| Compound | Case | Method | Remark | Arrhenius activation energy E_a with the adsorbed state as initial state, T = 250 °C [eV] | Base-10 logarithm of the unimolecular rate constant from the adsorbed state in s⁻¹ at 250 °C | log10 k_r (reverse reaction, k_r in s⁻¹) at 250 °C | log10 of the site-normalized forward reaction rate in s⁻¹ at 250 °C, treating the reaction as irreversible |
|---|---|---|---|---|---|---|---|
| methylated amorphous SiO2 with 2.8 Si-CH3/nm² and 1.4 OH/nm² (model of SiOCH) | reaction O-H* + BuCN → O-(BuCN·H)* (BuCN = pentanenitrile), 10 Pa gas pressure, 1.45 nm² cell | transition-state theory on HSE06-D3(BJ)//r²SCAN+rVV10 | r2SCAN+rVV10 missed its lab check on sticking probabilities; one patch of a glass that a learned potential made; the slab may have a lower form | 2.22 | -9.0 | -5.4 | -13.6 |